Simulation summary

Task: estimate the r2SCAN meta-GGA result for NaCuIn2Se4 (space group C2).
Answer: median of the energy distribution of optical transitions 4.265 eV and energy per atom referenced to the I-42m atomic arrangement -4.315 meV per atom

Q: What does r2SCAN meta-GGA give for Pb3Cd2Se5 (space group R-3m) (+2% uniaxial strain along [11-20])?
A: The mean atomic volume is 27 Å³ per atom.

Q: What does PET-OMat-S (machine-learned potential) give for orthorhombic Ag2ZnAlTe4 (space group Ama2)?
A: The VRH shear modulus G is 10.28 GPa, the aggregate Young's modulus Y (VRH) is 28.42 GPa, the Γ-point frequency of the computational cell's topmost phonon branch is 296.3 cm⁻¹, the energy per atom referenced to the I-4 atomic arrangement is 13.32 meV per atom, the ν (Hill average) is 0.382 and the longitudinal acoustic velocity (polycrystalline average) is 3.145 km/s.

Task: estimate the DFT (PBEsol) result for tetragonal Hg4SSeTe2 (space group I-4) (+0.8% (100) biaxial strain).
Answer: mean atomic volume 31 Å³ per atom

Task: estimate the LDA (VWN) result for tetragonal NaF5 (space group I41/amd).
Answer: theoretical direct gap Eg,dir 1.103 eV

Task: estimate the r2SCAN meta-GGA result for In6WO12 (space group R-3) (+0.75% biaxial strain in the (11-20) plane).
Answer: strain energy 0.985 meV per atom and average in-plane stress (tensile positive) 1.938 GPa

Q: What does HSE06 hybrid DFT give for orthorhombic Y2ReRu2 (space group Immm)?
A: The bulk modulus K is 154 GPa.

Task: estimate the r2SCAN+SOC result for cubic CrIn (space group Fd-3m).
Answer: theoretical band gap Eg 0.0 eV

Task: estimate the r2SCAN meta-GGA result for MoAsP (space group Pca21) (-1% biaxial strain in the (001) plane).
Answer: maximum first-shell bond length around phosphorus 2.510 angstrom and lattice strain Δd/d0 of the (001) planes 0.722 %

Q: What does HSE06 hybrid DFT give for CsLiWO4 (space group I-4)?
A: The enthalpy of formation is -2.2 eV per atom.

Task: estimate the DFT (PBEsol) result for tetragonal Cs3NbO8 (space group I-42m).
Answer: static relative permittivity 10

Task: estimate the DFT (PBEsol) result for orthorhombic CoAl2SO8 (space group Cmmm).
Answer: DOS near EF (about ±0.4 eV) 0.247 states/eV per atom, spin polarization around the Fermi energy -57.57 % and highest spin magnetic moment among all atomic sites 0.651 μB

Task: estimate the r2SCAN meta-GGA result for Ti2V2C3 (space group C2/m) (-2.25% biaxial strain in the (001) plane, other dimensions held).
Answer: mean nearest-neighbour distance 2.019 angstrom, distance from carbon to the closest atom in its first coordination shell 1.982 angstrom and maximum first-shell bond length around carbon 2.137 angstrom

Task: estimate the HSE06 hybrid DFT result for orthorhombic In2Al3P4Sb (space group Imm2) (with the lattice vectors of In2Al3As4Sb).
Answer: theoretical band gap Eg 1.4 eV

Q: What does GFN1-xTB (tight binding) give for hexagonal TiMoS4 (space group P-6m2) (+2% (0001) biaxial strain) (remark: doubtful: it relaxed to a cell whose proportions differ from the given one's by over 8%)?
A: The strain energy is 8.165 meV per atom and the average in-plane stress (tensile positive) is 3.337 GPa.

Task: estimate the DFT (PBEsol) result for rhombohedral SnSb3 (space group R-3m).
Answer: enthalpy of formation 0.0 eV per atom

Task: estimate the r2SCAN+rVV10 result for rhombohedral PbZnSSe (space group R3m) (at 0.5 gigapascals).
Answer: theoretical band gap Eg 0.4 eV

Q: What does r2SCAN meta-GGA give for orthorhombic Zr3Co3Zn2Hg (space group Ama2) (Pm site ordering, fraction of unlike pairs = 67%)?
A: The mean atomic volume is 16 Å³ per atom.

Q: What does r2SCAN+rVV10 give for tetragonal ZrTi2Si2 (space group P4/mbm) (uniaxial [001] strain of -3%)?
A: The theoretical band gap Eg is 0.0 eV.

Task: estimate the HSE06 hybrid DFT result for TaPt2Al3 (space group P4/mmm) (remark: doubtful: it includes the strain energy of another functional's geometry).
Answer: enthalpy of formation -0.9 eV per atom

Q: What does DFT (PBEsol) give for Sr2Al2O5 (space group P4/mmm)?
A: The theoretical band gap Eg is 1.6 eV.

Q: What does DFT (PBEsol) give for rhombohedral CdZn2S2Se (space group R3m)?
A: The enthalpy of formation is -0.7 eV per atom.

Task: estimate the TM result for Cd5Sn3 (space group P4/mmm) (remark: doubtful: the cell isn't fully relaxed).
Answer: DOS near EF (about ±0.2 eV) 0.409 states/eV per atom

Q: What does DFT (PBEsol) give for monoclinic RbLiAg2Se2 (space group C2/m)?
A: The mean atomic volume is 30 Å³ per atom.